Crystal, Symmetry, System, Functional, Remark, Result
SiC, P63mc, "Mg on Si's site at the Si core of the basal 30° Shockley partial, 4H polytype, Burgers vector 1/3⟨1-100⟩, line along ⟨11-20⟩, glide plane (0001), core structure: glide set, with its core atoms paired along the line, one defect per 12.3 Å of line", DFT-r2SCAN, -, "nearest-neighbor distance of Mg at the dislocation core, charge state 0 1.99 Å; Löwdin Q(Mg), core site, charge state 0 1.56 e; core-centre distance of the minimum-energy site, charge 0 0.4 Å; excess Voronoi volume of its most stable site in the clean dislocation core, for charge state 0 11.6 %"
zinc(II) sulfide (ZnS), F-43m, "substitutional Mg on the Zn site at the S-core 30° Shockley partial, Burgers vector 1/6⟨112⟩, line along ⟨110⟩, glide plane (111), core structure: glide set, unreconstructed, one defect per 15.2 Å of line", DFT-r2SCAN, -, "nearest-neighbor distance of Mg at the dislocation core, charge state 0 2.36 Å; Löwdin Q(Mg), core site, charge state 0 1.46 e; core-centre distance of the minimum-energy site, charge 0 1.4 Å; excess Voronoi volume of its most stable site in the clean dislocation core, for charge state 0 0.0 %"
gallium antimonide (GaSb), F-43m, "magnesium on the gallium sublattice at the Ga-core 30° Shockley partial dislocation, Burgers vector 1/6⟨112⟩, line along ⟨110⟩, glide plane (111), core structure: glide set, with its core atoms paired along the line, one defect per 17.3 Å of line", DFT-r2SCAN, -, "nearest-neighbor distance of Mg at the dislocation core, charge state -1 2.77 Å; Löwdin Q(Mg), core site, charge state -1 1.35 e; core-centre distance of the minimum-energy site, charge -1 3.7 Å; excess Voronoi volume of its most stable site in the clean dislocation core, for charge state -1 5.0 %"
isolated Mg atom dissolved interstitially in a-C:H (H atomic fraction 36%), -, "charge +2 e, most stable site in each amorphous cell, cell-averaged", DFT-r2SCAN, this method missed its lab check; the glass is a bond-switching model; charge or spin leaves the guest in some cells, nearest-neighbor distance of Mg 2.07 Å
Si, Fd-3m, "Mg on Si's site at the perfect screw dislocation, Burgers vector 1/2⟨110⟩, line along ⟨110⟩, core structure: glide set, reconstructed with a double period, one defect per 15.4 Å of line", DFT-r2SCAN, -, "nearest-neighbour distance of Mg in the bulk, charge state -1 2.51 Å; net charge on the magnesium atom from Löwdin population analysis, for the bulk defect with total charge -1 1.37 e; Hirshfeld magnetic moment of Mg in the bulk in charge state -1 0.10 μ_B"